DFT results

formula  space group  functional  calculated band gap [eV]
PbCu2O4  I4_1/a  r²SCAN  0.09